r2SCAN+rVV10 with HSE06 band edges gives monoclinic ZrSe3(001) on top of rhombohedral KLaO2(10-14) a valence offset (film less substrate) of -0.181 eV and a conduction offset (film less substrate) of -4.36 eV.
r2SCAN+rVV10 gives tetragonal MgAs4(101) covered by cubic MgSe(100) a work of separation of 0.488 J/m², a shortest distance across of 2.48 Å and an interface dipole of -0.513 eV.